Relaxed structures from a DFT study of these cases:
- N on O's site with added H near the interface of amorphous Al2O3 on amorphous InGa3Zn2O8
- N on O's site near the interface of amorphous Al2O3 on amorphous InGa3Zn2O8

They can include metastable forms and reference structures, such as a clean host or a free molecule. Learned potentials proposed many of the starting structures, and made any amorphous part.

A periodic cell (Al52Ga30HIn10NO157Zn20, charge +4), relaxed in r2SCAN:
271
Lattice="11 0 0 0 11 0 0 0 25.3497" pbc="T T T"
Ga 8.439 3.703 0.148
In 2.623 3.833 0.301
O 7.826 9.336 0.315
O 0.362 9.849 0.307
Zn 7.245 0.24 0.595
Zn 3.678 0.645 0.708
O 5.697 7.09 0.83
Ga 9.612 9.116 0.899
Ga 5.724 5.186 0.995
Ga 3.507 7.248 1.079
O 5.842 3.188 1.216
O 8.961 5.279 1.215
In 10.984 6.156 1.203
O 1.579 7.649 1.315
O 3.777 5.309 1.352
O 9.222 2.652 1.479
Zn 0.182 2.825 1.587
O 0.523 0.934 1.747
O 3.01 2.319 1.712
Zn 1.531 9.679 1.91
O 3.384 10.119 1.855
O 9.075 10.45 2.218
O 6.37 0.447 2.337
O 9.89 7.762 2.282
O 0.602 4.497 2.472
Zn 8.316 6.451 2.607
Ga 6.129 2.206 2.7
O 3.999 7.718 2.859
Zn 9.115 3.775 2.957
O 6.013 5.393 2.989
Ga 10.375 0.393 3.089
Zn 4.236 4.573 3.243
O 7.3 7.904 3.249
Ga 2.794 1.974 3.481
Ga 5.663 7.193 3.519
In 7.349 9.946 3.451
O 0.463 9.839 3.636
Ga 3.938 9.896 3.571
O 4.635 2.63 3.85
O 7.452 2.75 3.895
Ga 10.634 8.169 3.907
O 8.964 5.273 4.135
Ga 1.215 4.775 4.172
O 0.823 6.749 4.202
Zn 2.685 7.22 4.239
O 2.967 0.375 4.285
O 10.036 1.793 4.278
O 5.506 9.639 4.463
O 1.766 2.962 4.633
O 3.07 5.288 4.638
O 8.561 10.688 5.006
Ga 8.263 1.516 5.113
O 3.037 8.888 5.108
Zn 1.661 10.314 5.198
In 7.526 4.445 5.312
O 5.35 7.13 5.387
Ga 5.16 2.383 5.628
O 9.911 8.076 5.59
O 6.511 1.169 5.936
Zn 10.664 2.813 5.861
O 0.46 4.662 5.938
H 8.544 7.054 5.952
O 5.708 4.095 6.057
Zn 4.514 5.643 6.13
Ga 4.699 8.774 6.081
Zn 0.095 6.549 6.207
O 8.683 2.878 6.405
N 8.3 6.187 6.513
O 0.55 10.264 6.734
O 3.764 2.305 6.809
In 2.276 3.801 6.751
In 9.139 9.695 6.763
O 4.533 10.413 7.044
O 9.17 5.986 7.346
Ga 6.316 10.862 7.295
O 1.435 7.088 7.449
O 7.099 9.193 7.37
O 0.784 2.444 7.515
Zn 1.367 0.602 7.839
O 3.677 5.088 7.776
O 4.329 8.031 7.915
Ga 0.838 8.736 7.852
O 8.824 0.372 8.088
In 7.938 2.372 8.406
O 10.077 8.777 8.441
Ga 4.346 1.817 8.487
O 6.098 1.232 8.608
Zn 2.933 6.781 8.741
Ga 3.814 9.817 8.743
O 6.985 4.27 8.831
O 3.04 0.66 8.917
Ga 5.205 4.685 9.018
O 2.012 9.413 9.021
In 6.12 7.997 9.112
Ga 0.245 2.772 9.321
O 9.504 3.296 9.532
O 0.165 0.893 9.743
O 4.395 3.172 9.721
Ga 9.468 0.023 9.83
O 1.585 3.953 9.786
Zn 8.554 5.085 9.835
O 5.402 9.826 9.782
O 4.921 6.263 9.911
O 7.807 7.138 9.879
Ga 9.499 7.91 9.951
O 10.176 6.25 10.239
Zn 1.825 0.017 10.428
Zn 6.247 0.373 10.629
O 8.108 1.105 10.566
O 2.33 6.907 10.705
Ga 2.974 3.287 10.903
O 9.67 9.511 10.958
In 0.791 5.432 11.202
O 3.003 9.828 11.337
O 2.334 1.695 11.505
In 9.136 2.575 11.745
Ga 4.205 6.448 11.705
Zn 7.621 6.435 11.917
O 5.204 1.162 12.05
O 10.94 3.583 12.005
O 8.142 4.573 11.984
O 3.472 4.675 12.016
Ga 2.164 8.373 11.97
O 5.874 7.202 12.219
Zn 3.674 0.15 12.589
O 10.24 1.024 12.799
Ga 1.027 1.459 12.839
O 8.346 7.978 12.914
O 0.533 8.321 12.917
Ga 9.779 9.162 12.853
O 3.382 7.498 13.059
O 0.705 5.659 13.274
Ga 6.125 1.951 13.401
Ga 6.577 8.409 13.506
O 1.933 10.984 13.507
O 7.982 2.186 13.557
O 5.975 3.781 13.572
O 6.457 10.2 13.741
Al 0.155 4.081 13.828
Zn 4.093 4.2 13.768
Al 7.808 4.164 13.755
O 1.36 2.782 13.992
Al 0.703 7.087 14.257
O 9.708 10.049 14.449
O 9.506 4.051 14.505
Ga 9.426 0.955 14.606
O 7.486 5.694 14.687
Al 3.713 7.544 14.886
O 4.192 5.754 15.012
O 5.494 1.462 15.111
O 5.763 7.677 15.059
O 3.403 9.352 15.106
Al 2.026 10.489 15.178
O 2.057 6.859 15.31
O 10.31 7.316 15.262
Al 6.438 10.94 15.323
O 3.286 3.479 15.496
Al 5.882 5.843 15.593
Al 8.752 6.545 15.701
O 10.553 1.939 15.829
Al 1.501 2.538 15.793
O 0.805 4.316 15.793
Al 2.509 5.174 15.849
O 8.051 0.433 15.886
O 2.331 0.987 16.034
Al 9.981 9.014 15.954
O 8.296 8.274 16.08
O 0.703 9.669 16.053
Al 4.79 2.772 16.183
Al 9.854 3.608 16.342
O 5.866 4.178 16.433
O 5.769 9.855 16.512
Al 6.638 8.273 16.722
Al 4.11 9.399 16.751
O 8.163 2.901 16.933
O 9.038 5.215 16.867
O 4.091 7.673 16.986
O 6.76 6.423 17.128
Al 7.385 4.448 17.335
Al 8.057 1.248 17.475
O 2.643 5.32 17.591
O 4.386 1.999 17.673
O 2.957 10.232 17.662
O 1.62 2.601 17.753
Al 1.202 9.641 17.791
Al 2.764 1.062 17.917
Al 2.949 6.989 18.15
O 10.285 9.136 18.124
O 10.401 3.498 18.177
O 6.628 0.65 18.326
O 1.497 7.979 18.26
Al 1.308 4.352 18.375
O 6.947 8.578 18.448
O 9.452 0.836 18.489
O 0.993 0.242 18.594
Al 0.011 1.836 18.553
O 0.235 5.739 18.631
Al 7.36 6.875 18.905
Al 9.569 5.069 18.959
Al 10.857 7.454 18.979
O 7.612 4.806 19.057
O 9.103 6.877 19.078
Al 5.234 1.591 19.208
Al 6.494 10.102 19.371
Al 9.557 10.264 19.358
O 3.507 0.963 19.679
O 4.862 9.366 19.691
O 3.59 6.81 19.768
O 6.075 2.942 20.128
O 2.055 4.234 20.061
O 6.103 6.479 20.102
O 8.062 10.056 20.248
O 0.587 1.915 20.265
Al 1.1 0.162 20.487
Al 6.285 4.732 20.503
O 5.84 0.488 20.63
O 2.232 9.753 20.622
O 9.898 4.692 20.685
O 0.287 7.509 20.708
Al 5.03 7.844 20.663
Al 3.904 10.5 20.674
Al 3.079 5.506 20.817
O 10.551 10.335 20.79
Al 1.476 3.025 21.234
Al 6.698 1.843 21.445
O 4.516 4.635 21.414
Al 0.171 5.818 21.533
Al 1.855 8.137 21.536
O 6.338 8.564 21.734
O 1.925 6.245 21.921
O 3.709 8.146 21.926
Al 7.739 9.522 21.908
O 8.378 2.292 21.969
O 7.32 4.855 22.03
Al 8.993 4.149 22.123
O 1.131 0.396 22.306
O 2.839 2.42 22.261
O 0.604 3.992 22.378
O 4.062 10.904 22.502
Al 4.285 3.369 22.62
Al 10.765 10.138 22.592
O 9.239 9.015 22.739
O 5.761 2.418 22.846
O 9.951 5.984 22.823
O 7.257 0.018 22.923
Al 2.625 0.791 23.043
O 0.97 8.808 23.076
Al 8.576 1.286 23.453
Al 6.721 5.732 23.451
Al 4.316 7.858 23.518
Al 5.519 10.724 23.517
O 5.15 6.359 23.583
Al 9.385 7.433 23.552
O 10.085 0.425 23.916
O 9.416 3.689 23.903
Al 0.164 3.955 24.03
O 7.725 7.065 24.095
O 5.443 9.1 24.247
O 4.201 3.461 24.402
O 2.269 0.499 24.722
Al 5.842 2.591 24.732
O 3.003 7.899 24.724
O 6.785 4.512 24.817
Al 1.191 8.346 24.805
O 7.633 1.914 24.854
O 5.323 0.796 24.968
O 0.715 2.562 25.016
O 10.39 7.67 25.019
O 1.038 5.113 25.052
Al 6.665 8.119 25.082
Al 0.531 0.697 25.187

A periodic cell (Al52Ga30HIn10NO157Zn20, charge +3, net moment 1 μB), relaxed in r2SCAN:
271
Lattice="11 0 0 0 11 0 0 0 25.3497" pbc="T T T"
Ga 8.414 3.723 0.143
O 7.842 9.369 0.274
O 0.301 9.884 0.28
In 2.593 3.9 0.383
Zn 7.281 0.263 0.63
Zn 3.647 0.71 0.693
Ga 9.59 9.106 0.913
Ga 5.647 5.154 0.989
O 6.021 7.073 1.019
O 3.769 5.459 1.15
Ga 3.252 7.254 1.059
O 5.817 3.145 1.215
O 8.943 5.285 1.176
In 10.921 6.142 1.165
O 1.436 7.702 1.252
O 9.177 2.642 1.474
Zn 0.133 2.836 1.607
O 0.485 0.938 1.736
O 2.985 2.324 1.708
O 3.339 10.2 1.844
Zn 1.495 9.776 1.878
O 9.046 10.449 2.225
O 9.87 7.756 2.291
O 6.39 0.441 2.355
O 0.739 4.504 2.358
Zn 8.314 6.439 2.634
Ga 6.113 2.197 2.717
O 3.936 7.802 2.715
O 6.022 5.329 2.898
Zn 8.98 3.713 2.966
Ga 10.357 0.379 3.083
Ga 5.665 7.192 3.101
O 7.321 7.899 3.373
Ga 2.795 2.009 3.48
Ga 3.917 9.919 3.543
In 7.356 9.936 3.494
O 0.445 9.841 3.622
O 4.644 2.558 3.912
Ga 10.715 8.11 3.898
O 7.409 2.737 3.969
Zn 4.639 4.617 3.958
Ga 1.197 4.833 4.104
O 9.007 5.218 4.094
O 0.955 6.759 4.071
O 2.949 0.399 4.281
O 10.015 1.766 4.271
Zn 2.87 7.137 4.326
O 5.489 9.78 4.493
O 1.69 2.942 4.599
O 3.011 5.182 4.794
O 5.1 7.079 4.978
O 3.039 8.907 5.077
Zn 1.661 10.302 5.147
O 8.54 10.695 5.068
Ga 8.281 1.528 5.151
In 7.702 4.511 5.487
O 9.998 8.086 5.594
Ga 5.221 2.401 5.677
Zn 10.778 2.808 5.749
O 5.695 4.222 5.807
O 0.41 4.675 5.85
Ga 4.744 8.734 5.948
O 6.563 1.232 6.09
H 8.217 7.122 6.111
Zn 10.842 6.444 6.325
O 8.746 2.877 6.449
Zn 4.848 5.923 6.47
In 2.359 3.972 6.604
N 8 6.314 6.714
O 3.815 2.36 6.849
In 9.252 9.694 6.776
O 0.689 10.251 6.783
O 4.6 10.259 7.147
Ga 6.35 10.831 7.321
O 1.373 6.927 7.393
O 7.253 9.242 7.441
O 0.88 2.539 7.471
O 9.08 6.081 7.464
O 4.77 7.619 7.536
Zn 1.411 0.716 7.726
O 3.72 5.069 7.846
Ga 0.985 8.651 7.768
O 8.904 0.398 8.093
In 7.936 2.332 8.437
Ga 4.334 1.834 8.524
O 10.26 8.859 8.49
O 6.062 1.16 8.694
O 6.939 4.238 8.749
Zn 2.945 6.827 8.73
O 2.448 8.855 8.821
O 3.012 0.611 8.913
Ga 3.896 9.899 8.882
In 6.24 7.95 8.97
Ga 5.183 4.691 9.094
Ga 0.254 2.852 9.228
Zn 8.667 5.228 9.348
O 9.517 3.366 9.482
O 0.193 0.96 9.696
Ga 9.519 0.045 9.831
O 4.405 3.147 9.797
O 1.581 3.975 9.833
O 4.929 6.309 9.934
O 7.878 7.153 9.887
Ga 9.578 7.943 9.93
O 5.456 9.693 9.856
O 10.227 6.273 10.194
Zn 1.772 0.196 10.475
O 8.145 1.141 10.548
Zn 6.302 0.321 10.642
O 2.322 6.872 10.775
Ga 2.963 3.344 10.941
O 9.687 9.539 10.969
In 0.767 5.441 11.237
O 2.874 9.884 11.223
O 2.376 1.743 11.575
In 9.134 2.651 11.734
Ga 4.251 6.469 11.73
Zn 7.701 6.363 11.829
Ga 2.16 8.373 11.942
O 5.245 1.07 12.071
O 10.954 3.597 12.054
O 8.136 4.521 12.09
O 3.513 4.699 12.053
O 5.949 7.072 12.3
Zn 3.658 0.138 12.564
O 10.244 1.042 12.783
Ga 1.019 1.482 12.876
O 8.402 7.92 12.906
O 0.55 8.342 12.933
Ga 9.783 9.159 12.859
O 3.457 7.611 13.036
O 0.68 5.679 13.31
Ga 6.145 1.897 13.423
Ga 6.639 8.33 13.522
O 1.945 10.987 13.506
O 8 2.141 13.594
O 5.975 3.717 13.638
Al 7.797 4.143 13.816
Zn 4.112 4.186 13.79
O 6.514 10.127 13.766
Al 0.148 4.099 13.872
O 1.359 2.798 14.024
Al 0.699 7.114 14.278
O 9.7 10.053 14.452
Ga 9.407 0.964 14.597
O 9.502 4.05 14.559
O 7.477 5.671 14.749
Al 3.737 7.566 14.872
O 4.191 5.761 15.008
O 5.494 1.413 15.129
O 5.766 7.668 15.087
O 3.416 9.368 15.124
Al 2.033 10.493 15.182
O 2.079 6.88 15.292
O 10.316 7.321 15.3
Al 6.454 10.896 15.332
O 3.292 3.48 15.511
Al 5.869 5.841 15.626
Al 8.76 6.533 15.724
O 10.543 1.939 15.842
Al 1.502 2.551 15.816
O 0.817 4.334 15.812
Al 2.519 5.188 15.848
O 8.054 0.413 15.91
O 2.321 0.992 16.039
Al 9.966 9.024 15.972
O 0.702 9.672 16.044
O 8.284 8.26 16.088
Al 4.793 2.75 16.184
Al 9.83 3.595 16.369
O 5.843 4.172 16.463
O 5.772 9.844 16.542
Al 6.629 8.258 16.745
Al 4.111 9.4 16.772
O 8.138 2.902 16.946
O 9.028 5.213 16.909
O 4.092 7.677 17.008
O 6.736 6.414 17.169
Al 7.362 4.452 17.361
Al 8.04 1.246 17.485
O 2.64 5.333 17.593
O 4.372 1.989 17.676
O 2.947 10.233 17.666
O 1.615 2.608 17.759
Al 1.194 9.645 17.783
Al 2.75 1.061 17.922
O 10.265 9.142 18.104
O 10.389 3.493 18.183
Al 2.939 6.998 18.16
O 6.613 0.658 18.34
O 1.481 7.983 18.252
Al 1.304 4.36 18.373
O 9.44 0.84 18.49
O 6.942 8.574 18.47
O 0.984 0.244 18.584
Al -0.001 1.835 18.554
O 0.222 5.74 18.624
Al 7.344 6.87 18.933
Al 9.556 5.071 18.958
Al 10.844 7.453 18.975
O 7.592 4.806 19.083
O 9.09 6.881 19.086
Al 5.21 1.597 19.216
Al 6.475 10.104 19.376
Al 9.54 10.268 19.353
O 3.478 0.968 19.684
O 4.84 9.368 19.688
O 3.567 6.816 19.781
O 6.03 2.949 20.145
O 2.047 4.242 20.063
O 6.076 6.481 20.121
O 8.045 10.08 20.247
O 0.581 1.916 20.257
Al 1.105 0.161 20.478
Al 6.255 4.734 20.53
O 5.798 0.489 20.631
O 2.235 9.749 20.624
O 9.879 4.69 20.679
O 0.279 7.509 20.697
Al 5.007 7.852 20.674
Al 3.905 10.514 20.686
Al 3.058 5.516 20.839
O 10.551 10.337 20.766
Al 1.462 3.026 21.233
Al 6.657 1.841 21.467
O 4.493 4.664 21.469
Al 0.153 5.817 21.531
Al 1.838 8.142 21.544
O 6.314 8.584 21.728
O 1.898 6.253 21.931
O 3.701 8.123 21.949
Al 7.711 9.544 21.907
O 8.34 2.311 21.959
O 7.285 4.873 22.047
Al 8.966 4.178 22.128
O 2.824 2.418 22.249
O 1.123 0.402 22.287
O 0.585 3.996 22.369
O 4.049 10.894 22.521
Al 10.738 10.163 22.574
Al 4.248 3.376 22.662
O 9.215 9.036 22.709
O 9.913 5.996 22.793
O 7.221 0.041 22.905
O 5.728 2.43 22.857
Al 2.608 0.795 23.047
O 0.925 8.825 23.05
Al 8.55 1.309 23.442
Al 6.687 5.734 23.484
Al 9.356 7.452 23.519
Al 4.289 7.881 23.561
Al 5.502 10.715 23.553
O 5.138 6.397 23.738
O 10.063 0.452 23.872
O 9.394 3.701 23.891
Al 0.151 3.951 24.027
O 7.708 7.078 24.052
O 5.443 9.089 24.287
O 4.146 3.429 24.433
O 2.227 0.507 24.714
O 2.936 7.983 24.709
O 7.617 1.914 24.848
Al 5.812 2.583 24.752
O 6.743 4.491 24.816
Al 1.111 8.388 24.785
O 5.304 0.794 24.976
O 0.665 2.572 25.025
O 1.014 5.142 25.005
O 10.336 7.691 24.99
Al 6.697 8.111 25.106
Al 0.491 0.726 25.173

A periodic cell (Al52Ga30HIn10NO157Zn20), relaxed in r2SCAN:
271
Lattice="11 0 0 0 11 0 0 0 25.3497" pbc="T T T"
Ga 8.371 3.897 0.224
O 7.87 9.366 0.231
O 0.269 9.894 0.272
In 2.518 3.913 0.438
Zn 7.573 0.323 0.729
Zn 3.594 0.683 0.675
O 5.674 7.193 0.791
Ga 9.584 9.072 0.939
Ga 5.558 5.232 0.968
Ga 3.394 7.34 1.003
O 3.699 5.484 1.137
O 5.791 3.179 1.207
O 8.94 5.453 1.164
In 10.968 6.179 1.242
O 1.49 7.723 1.182
O 9.014 2.794 1.57
O 0.368 0.96 1.747
O 2.991 2.293 1.671
Zn 10.957 2.846 1.68
O 3.276 10.119 1.726
Zn 1.429 9.718 1.895
O 8.978 10.537 2.144
O 6.271 0.323 2.193
O 0.817 4.45 2.286
O 9.868 7.781 2.346
Ga 6.04 2.077 2.618
O 3.909 7.843 2.747
O 6.029 5.495 2.805
Zn 8.305 6.373 2.801
Ga 10.291 0.367 3.15
O 7.27 7.957 3.24
Zn 8.755 3.628 3.251
Ga 5.598 7.281 3.275
Ga 3.836 9.845 3.445
Ga 2.837 2.003 3.453
In 7.287 9.993 3.498
O 0.377 9.825 3.605
O 1.006 6.71 3.849
O 7.317 2.433 3.897
O 4.663 2.523 3.871
Zn 4.839 4.576 3.963
Ga 1.297 4.793 4.035
Ga 10.749 8.044 3.973
O 2.882 0.339 4.135
O 10.032 1.863 4.247
O 8.851 5.186 4.28
Zn 2.858 7.091 4.372
O 5.402 9.736 4.416
O 1.733 2.9 4.565
O 3.119 5.122 4.653
O 8.695 10.675 4.927
O 2.898 8.922 5.043
O 4.923 7.17 5.074
Zn 1.589 10.373 5.124
Ga 8.335 1.516 5.174
Ga 5.496 2.45 5.57
O 5.982 4.219 5.633
O 10.115 8 5.679
Zn 10.744 2.945 5.845
O 0.612 4.714 5.792
Ga 4.549 8.833 5.968
O 6.665 1.145 6.08
In 8.011 4.959 6.221
O 8.806 2.807 6.471
In 2.513 3.894 6.472
Zn 5.138 5.868 6.481
H 6.997 7.305 6.454
Zn 10.851 6.33 6.617
O 4.046 2.417 6.745
In 9.234 9.641 6.723
O 0.603 10.301 6.738
O 4.548 10.424 7.02
N 6.853 6.535 7.109
O 7.222 9.282 7.274
Ga 6.322 10.833 7.343
O 0.973 2.516 7.457
O 9.564 5.327 7.538
O 1.47 7.048 7.451
O 3.839 5.074 7.736
Zn 1.478 0.656 7.768
O 4.293 8.032 7.792
Ga 0.925 8.725 7.784
O 8.968 0.333 8.11
Ga 4.425 1.835 8.435
In 8.035 2.268 8.443
O 10.182 8.792 8.467
O 6.141 1.163 8.691
O 7.032 4.136 8.721
Zn 2.998 6.725 8.661
Ga 3.902 9.735 8.713
In 6.321 7.81 8.762
O 3.124 0.674 8.882
Ga 5.295 4.663 9.006
O 2.08 9.415 8.992
Ga 0.318 2.815 9.195
Zn 8.822 5.259 9.265
O 9.583 3.257 9.584
O 0.265 0.933 9.739
O 4.474 3.152 9.731
O 5.534 9.65 9.671
Ga 9.592 0.016 9.839
O 1.634 3.955 9.831
O 5.013 6.241 9.9
O 7.93 7.153 9.955
Ga 9.613 7.92 9.968
Zn 1.898 0.009 10.353
O 10.294 6.296 10.373
Zn 6.308 0.227 10.573
O 8.182 1.046 10.59
O 2.43 6.891 10.716
Ga 3.042 3.277 10.869
O 9.789 9.515 10.998
In 0.888 5.407 11.238
O 3.039 9.831 11.338
O 2.434 1.692 11.538
In 9.168 2.628 11.692
Ga 4.304 6.43 11.664
Zn 7.751 6.32 11.769
O 5.314 1.047 12.048
O 3.519 4.66 12.016
Ga 2.239 8.348 11.956
O 0.008 3.565 12.068
O 8.164 4.477 12.117
O 5.984 6.991 12.325
Zn 3.68 0.192 12.551
O 10.268 1.051 12.806
Ga 1.049 1.5 12.799
O 8.451 7.867 12.947
Ga 9.83 9.112 12.854
O 0.62 8.318 12.96
O 3.479 7.496 13.05
O 0.766 5.641 13.327
Ga 6.185 1.878 13.399
O 1.953 0.014 13.507
Ga 6.676 8.274 13.502
O 8.03 2.134 13.623
O 5.986 3.69 13.667
Al 0.176 4.067 13.842
Al 7.827 4.105 13.82
Zn 4.12 4.182 13.755
O 6.549 10.068 13.767
O 1.371 2.765 14.034
Al 0.75 7.082 14.28
O 9.723 10.027 14.443
Ga 9.442 0.949 14.581
O 9.545 4.052 14.571
O 7.5 5.627 14.769
Al 3.762 7.527 14.865
O 4.209 5.722 15.029
O 5.52 1.379 15.112
O 5.786 7.63 15.088
O 3.417 9.333 15.121
Al 2.043 10.48 15.157
O 2.106 6.852 15.33
O 10.352 7.296 15.294
Al 6.48 10.862 15.311
O 3.313 3.449 15.503
Al 5.89 5.806 15.623
Al 8.796 6.504 15.7
Al 1.517 2.522 15.811
O 8.077 0.386 15.903
O 10.562 1.918 15.868
O 0.844 4.303 15.852
Al 2.547 5.151 15.857
Al 9.986 9.003 15.949
O 2.338 0.966 16.047
O 0.715 9.662 16.043
O 8.309 8.223 16.094
Al 4.819 2.719 16.159
Al 9.864 3.588 16.365
O 5.861 4.141 16.472
O 5.785 9.818 16.524
Al 6.641 8.229 16.734
Al 4.12 9.38 16.766
O 8.163 2.889 16.943
O 9.046 5.204 16.913
O 4.112 7.66 17.019
O 6.738 6.388 17.172
Al 7.381 4.438 17.357
Al 8.048 1.229 17.469
O 2.655 5.307 17.605
O 4.393 1.968 17.66
O 2.96 10.217 17.666
O 1.632 2.589 17.762
Al 1.209 9.639 17.778
Al 2.768 1.048 17.916
Al 2.939 6.982 18.145
O 10.274 9.135 18.105
O 10.409 3.492 18.185
O 1.485 7.973 18.237
O 6.623 0.637 18.328
Al 1.285 4.351 18.353
O 9.45 0.836 18.476
Al 0.011 1.825 18.53
O 6.939 8.556 18.464
O 0.986 0.236 18.576
O 0.214 5.748 18.589
Al 7.34 6.851 18.929
Al 9.556 5.074 18.952
Al 10.841 7.454 18.958
O 7.605 4.794 19.078
O 9.086 6.882 19.083
Al 5.225 1.58 19.209
Al 9.545 10.268 19.342
Al 6.469 10.082 19.381
O 4.813 9.369 19.642
O 3.483 0.964 19.67
O 3.548 6.807 19.773
O 6.053 2.928 20.132
O 1.981 4.255 20.072
O 6.049 6.453 20.085
O 0.564 1.919 20.243
O 8.052 10.1 20.227
Al 1.083 0.169 20.473
Al 6.235 4.714 20.528
O 5.797 0.477 20.618
Al 4.994 7.845 20.631
O 2.201 9.758 20.59
O 9.876 4.709 20.673
O 0.277 7.512 20.678
Al 3.88 10.497 20.673
Al 3.032 5.509 20.827
O 10.536 10.34 20.766
Al 1.4 3.041 21.251
O 4.46 4.62 21.401
Al 6.655 1.827 21.486
Al 0.131 5.839 21.539
Al 1.82 8.163 21.534
O 6.338 8.593 21.608
O 1.887 6.26 21.931
O 3.684 8.194 21.887
Al 7.698 9.578 21.891
O 8.336 2.35 21.971
O 7.272 4.89 22.032
Al 8.96 4.221 22.146
O 1.101 0.42 22.268
O 2.779 2.455 22.255
O 0.504 3.991 22.396
O 4.01 10.932 22.485
Al 10.716 10.189 22.587
Al 4.216 3.406 22.674
O 9.188 9.063 22.713
O 7.188 0.104 22.848
O 5.708 2.47 22.847
O 9.86 6.042 22.763
Al 2.575 0.827 23.046
O 0.905 8.84 23.035
Al 8.526 1.363 23.463
Al 6.655 5.767 23.455
O 5.081 6.393 23.481
Al 9.322 7.481 23.547
Al 4.289 7.914 23.492
Al 5.464 10.801 23.537
O 10.031 0.481 23.867
O 9.327 3.768 23.937
O 7.655 7.116 24.039
Al 0.095 3.965 24.073
O 5.461 9.14 24.159
O 4.103 3.492 24.433
O 2.955 8.026 24.64
O 2.155 0.539 24.695
Al 5.76 2.599 24.775
O 6.7 4.575 24.83
Al 1.12 8.395 24.78
O 5.169 0.87 24.904
O 7.581 1.909 24.868
O 0.969 5.173 24.992
O 10.333 7.699 24.99
O 0.573 2.591 25.073
Al 6.66 8.192 25.078
Al 0.446 0.747 25.223
